Compound & Symmetry & Functional & Remark & Result & experimental value \\
\hline
TaMo6 & R-3m & DFT (r2SCAN) & - & electron-phonon resistivity at 300 K 6.2 μΩ-cm & - \\
rhombohedral Cr1 Rb1 S2 & R3m & MACE-MPA-0 (machine-learned potential) & - & largest normal-mode wavenumber at the simulation cell's Brillouin-zone center 308.7 1/cm & - \\
rhombohedral Be1 Cd3 S2 Te2 & R3m & PET-OMAD-S (machine-learned potential) & - & E$_{f}$ -0.49 eV atom⁻¹ & - \\
tetragonal In1 Sc1 Sr1 & P4/nmm & DFT (PBEsol) & - & E$_{f}$ -0.34 eV atom⁻¹ & - \\
monoclinic Ag3 Al4 Cu1 Ta4 & P2/m & MACE-MPA-0 (machine-learned potential) & - & arithmetic mean of the Voigt and Reuss shear moduli 80.35 GPa; VRH Young's modulus 207.0 GPa; largest normal-mode wavenumber at the simulation cell's Brillouin-zone center 423.9 1/cm; mixing enthalpy with respect to Imma TaCuAl and Imma TaAgAl 7.858 meV/atom; Poisson's ratio ν$_{H}$ in the Hill approximation 0.288; polycrystalline longitudinal sound velocity 5.045 km/s & - \\
tetragonal As1 Bi1 Ca2 Cs2 & P4mm & PET-OMAD-S (machine-learned potential) & without LO-TO splitting & ω$_{max}$(Γ) 197 1/cm & - \\
tetragonal H5 Ir1 Sr2 & I4mm & hybrid DFT (HSE06) & - & mean atomic volume 13.9 Å³ per atom & - \\
half-Heusler TiCoSb & F-43m & PET-OMAD-S (machine-learned potential) & - & directionally averaged lattice thermal conductivity κ$_{L}$ at room temperature 18.43 W/m-K; average lattice thermal conductivity of the isotopically pure crystal at room temperature 18.77 W/m-K & thermal conductivity 24 W/(m K) (half-Heusler, 298 K) \\